Simulation summary

Task: estimate the optB88-vdW//r²SCAN+rVV10 result for the reaction HexSH → C6H13S* + H* (by S-H scission; HexSH = hexanethiol) on amorphous HfO2 with 6.7 OH per 100 Å² of surface (1.19 nm² cell) (remark: r2SCAN+rVV10 missed its lab check on barriers; one patch of a glass that a learned potential made; other bonds change too).
Answer: activation barrier (from the adsorbed state) 0.47 eV and transition-state energy (relative to the separated reactants) -0.90 eV

Q: What does rev-vdW-DF2//r²SCAN+rVV10 give for the reaction O-MoOCl3* + H2S → O-MoOCl2(SH)* + HCl (co-reactant's ligand exchange; following O-H* + MoOCl4 → O-MoOCl3* + HCl; the grafted Mo is bonded to one O of the surface) on α-cristobalite SiO2(101) with 4.9 single silanols per nm² (1.63 nm² cell) (remark: r2SCAN+rVV10 missed its lab check on barriers)?
A: The activation barrier (from the adsorbed state) is 0.50 eV, the transition-state energy (relative to the separated reactants) is 0.05 eV, the reverse barrier (from the adsorbed products) is 0.12 eV and the overall barrier (largest rise from any state to a later one, desorption included) is 0.67 eV.

Task: estimate the r²SCAN+rVV10 on rescaled r²SCAN geometries result for interstitial O in TiSi2 [Fddd] (another low site, O next to 2 Si, 1.26 Å from the nearest ideal Si site) (remark: not checked against measurements).
Answer: relative energy (above r2SCAN's most stable site, which has O next to 2 Si and 1 Ti; without zero-point energy) 0.04 eV

Task: estimate the LAK on r²SCAN geometries result for a Ga atom (bonded to 5 O; 3.44 Å from the defect) at an O vacancy holding one H (charge +1; as H on metal; the missing O was bonded to 3 In and 1 Zn; nearest metals In at 2.0 Å, In at 2.2 Å, Zn at 2.3 Å, In at 2.4 Å and Zn at 3.2 Å) in amorphous multicomponent oxide with In, Ga and Zn cations in a mole ratio of 4:1:1 (remark: such values missed their lab check; a learned potential made the glass).
Answer: quadrupole coupling C_Q of ⁷¹Ga 13.0 MHz

Task: estimate the PBEsol on rescaled r²SCAN geometries result for a free-standing 1.82 nm thick (110) film of NiAl [Pm-3m] (9 atomic layers) (remark: not checked against measurements).
Answer: excess energy over the bulk crystal (0 K) 0.146 eV/atom and excess energy per nominal surface area (0 K) 1.81 J/m²

Q: What does transition-state theory on HSE06-D3(BJ)//r²SCAN+rVV10 give for the reaction O-ZnEt* + O3 → O-Zn(CH2CH2-OOOH)* (oxidant's insertion; following O-H* + ZnEt2 → O-ZnEt* + C2H6; the grafted Zn is bonded to one O and one OH of the surface) on hydroxylated wurtzite ZnO(0001), with 5.6 bridging OH per nm² (1.08 nm² cell) (remark: not checked against measurements; a higher saddle may lie on the way; a spin crossing wasn't calculated; one determinant describes ozone poorly; the polar slab has an unscreened field)?
A: The log10 of the rate of crossing the barrier in s⁻¹ (from the gas at 1 Torr, per free site, 300 °C) is 4.6 and the log10 of the rate of crossing the barrier in s⁻¹ (from the gas at 1 Torr, per free site, 400 °C) is 4.3.

Q: What does PBE0-D3(BJ)//ωB97X-D3(BJ) give for the gas-phase ion-pair formation e⁻ + ZnHEt → ZnH⁻ + C2H5⁺ + e⁻ (remark: not checked against measurements)?
A: The thermochemical threshold energy at 0 K is 10.11 eV.

Task: estimate the DFT (r2SCAN) result for Cu at the Rh/TiN coincidence phase boundary with (111) planes facing each other and N-terminated TiN (one solute atom per 1.00 nm², matched at 16:13 surface cells, rotated by 13.9°, TiN strained by -0.4% and -0.4%) (remark: not checked against measurements; an idealized interface, with no sites tried inside the TiN; the host has moments that may be an artifact).
Answer: free-surface segregation energy from a substitutional site in bulk Rh (negative if bound) (solute on the TiN fracture surface) -0.34 eV